First-principles data

We ran rev-vdW-DF2//r²SCAN+rVV10 on HfCp2Me2 adsorbed on Si(100)-(2×1), with one Cl on each dimer atom (coverage 0.85 per nm², reacted: split into HfC11H13Cl (with Cl from the surface, unbound) and CH3 (on Si), 1 Hf-C bond opened) (remark: not checked against measurements; other products may be lower) and found that its reactive adsorption energy from the gas (negative if exothermic) is -1.84 eV. We ran rev-vdW-DF2//r²SCAN+rVV10 on Al(NMe2)3 adsorbed on α-cristobalite SiO2(101) with 4.9 single silanols per nm² (coverage 0.61 per nm², reacted: AlC6H19N3 (with H from the surface, on O)) (remark: the same calculation in r2SCAN+rVV10 missed its lab check; counts from the monomer, though the vapour can be largely dimers; other products may be lower) and found that its reactive adsorption energy from the gas (negative if exothermic) is -2.99 eV. When SiH2Cl2 adsorbed on Ge(100)-(2×1), with one OH and one H on each dimer, and every OH on the same side of the row (coverage 0.78 per nm², reacted: split into SiOH2Cl2 (with OH from the surface, unbound) and H (on Ge), 1 Si-H bond opened) is calculated with HSE06-D3//r²SCAN+rVV10 (remark: not checked against measurements; other products may be lower), the reactive adsorption energy from the gas (negative if exothermic) is -1.69 eV. When TiCl$_{4}$ on GaN(10$\bar{1}$0) with each top-layer Ga capped by one F and each top-layer N by one H (coverage 1.01 per nm², reacted: split into TiFCl3 (with F from the surface, on F) and Cl (on Ga), 1 Ti-Cl bond opened) is calculated with RPBE-D3//r²SCAN+rVV10 (remark: not checked against measurements; other products may be lower), the reactive adsorption energy from the gas (negative if exothermic) is -1.32 eV.